Simulation summary

4H-silicon carbide, S atom occupying a C lattice site neighboring a vacancy on the C sublattice, 4H polytype, charge +1, Cs symmetry by RPBE at r²SCAN's lattice → ⟨d(S–Si)⟩ over 3 Si neighbors of the defect S 2.164 Å